DFT results

r²SCAN+rVV10 run on perovskite BiScO3, stress-free, space group R3c, pseudocubic axes a ≤ b ≤ c (remark: not checked against measurements) finished: polar displacement parallel to a averaged over scandium sites = 0.165 Å, average Sc polar off-centering along b = 0.165 Å, mean polar displacement Δ_Sc along c = 0.165 Å